First-principles data

r2SCAN run on Nb3ZnC2 (space group P63/mmc) finished: Fermi-level DOS projected onto Nb 4d orbitals (per eV per Nb atom) = 0.62, Fermi-level DOS projected onto Zn 3d orbitals (per eV per Zn atom) = 0.024, Fermi-level DOS projected onto C 2p orbitals (per eV per C atom) = 0.095
r2SCAN run on tetragonal Bi2 In1 P2 Pt7 (space group I4/mmm) finished: Fermi-level DOS projected onto Pt 5d orbitals (per eV per Pt atom) = 0.18, Fermi-level DOS projected onto In 5s orbitals (per eV per In atom) = 0.070, Fermi-level DOS projected onto In 5p orbitals (per eV per In atom) = 0.096, Fermi-level DOS projected onto Bi 6s orbitals (per eV per Bi atom) = 0.044, Fermi-level DOS projected onto Bi 6p orbitals (per eV per Bi atom) = 0.42, Fermi-level DOS projected onto P 3p orbitals (per eV per P atom) = 0.18
r2SCAN run on PtPb4 (space group P4/nbm) finished: Fermi-level DOS projected onto Pt 5d orbitals (per eV per Pt atom) = 0.24, Fermi-level DOS projected onto Pb 6s orbitals (per eV per Pb atom) = 0.065, Fermi-level DOS projected onto Pb 6p orbitals (per eV per Pb atom) = 0.43
r2SCAN+rVV10 run on orthorhombic Pt2 Te1 (space group Cmcm) finished: Fermi-level DOS projected onto Pt 5d orbitals (per eV per Pt atom) = 0.61, Fermi-level DOS projected onto Te 5s orbitals (per eV per Te atom) = 0.018, Fermi-level DOS projected onto Te 5p orbitals (per eV per Te atom) = 0.55
r2SCAN run on Ni3Zn2Sn2 (space group R3m) finished: Fermi-level DOS projected onto Ni 3d orbitals (per eV per Ni atom) = 0.58, Fermi-level DOS projected onto Zn 3d orbitals (per eV per Zn atom) = 0.011, Fermi-level DOS projected onto Sn 5s orbitals (per eV per Sn atom) = 0.073, Fermi-level DOS projected onto Sn 5p orbitals (per eV per Sn atom) = 0.44
r2SCAN run on orthorhombic Ge2 Sn2 Zr5 (space group Cmce) finished: Fermi-level DOS projected onto Zr 4d orbitals (per eV per Zr atom) = 0.92, Fermi-level DOS projected onto Sn 5s orbitals (per eV per Sn atom) = 0.015, Fermi-level DOS projected onto Sn 5p orbitals (per eV per Sn atom) = 0.22, Fermi-level DOS projected onto Ge 4s orbitals (per eV per Ge atom) = 0.009, Fermi-level DOS projected onto Ge 4p orbitals (per eV per Ge atom) = 0.094
r2SCAN+rVV10 run on orthorhombic In1 S1 Y3 (space group Cmcm) finished: Fermi-level DOS projected onto Y 4d orbitals (per eV per Y atom) = 0.69, Fermi-level DOS projected onto In 5s orbitals (per eV per In atom) = 0.014, Fermi-level DOS projected onto In 5p orbitals (per eV per In atom) = 0.27, Fermi-level DOS projected onto S 3p orbitals (per eV per S atom) = 0.027
r2SCAN run on TaW (space group Cmmm) finished: Fermi-level DOS projected onto Ta 5d orbitals (per eV per Ta atom) = 0.74, Fermi-level DOS projected onto W 5d orbitals (per eV per W atom) = 0.54
r2SCAN run on monoclinic In5 Zn1 (space group C2/m) finished: Fermi-level DOS projected onto Zn 3d orbitals (per eV per Zn atom) = 0.006, Fermi-level DOS projected onto In 5s orbitals (per eV per In atom) = 0.13, Fermi-level DOS projected onto In 5p orbitals (per eV per In atom) = 0.32
r2SCAN run on Ti3Pd12Ag (space group P4/mmm) finished: Fermi-level DOS projected onto Ti 3d orbitals (per eV per Ti atom) = 0.41, Fermi-level DOS projected onto Pd 4d orbitals (per eV per Pd atom) = 0.35, Fermi-level DOS projected onto Ag 4d orbitals (per eV per Ag atom) = 0.11
r2SCAN+rVV10 run on orthorhombic Ba1 Bi1 Pd1 Sb1 (space group Cmcm) finished: Fermi-level DOS projected onto Ba 5d orbitals (per eV per Ba atom) = 0.21, Fermi-level DOS projected onto Pd 4d orbitals (per eV per Pd atom) = 0.20, Fermi-level DOS projected onto Bi 6s orbitals (per eV per Bi atom) = 0.024, Fermi-level DOS projected onto Bi 6p orbitals (per eV per Bi atom) = 0.35, Fermi-level DOS projected onto Sb 5s orbitals (per eV per Sb atom) = 0.033, Fermi-level DOS projected onto Sb 5p orbitals (per eV per Sb atom) = 0.34
r2SCAN run on Sc2ZrRh4Zn (space group R-3m) finished: Fermi-level DOS projected onto Sc 3d orbitals (per eV per Sc atom) = 0.24, Fermi-level DOS projected onto Zr 4d orbitals (per eV per Zr atom) = 0.33, Fermi-level DOS projected onto Rh 4d orbitals (per eV per Rh atom) = 0.17, Fermi-level DOS projected onto Zn 3d orbitals (per eV per Zn atom) = 0.005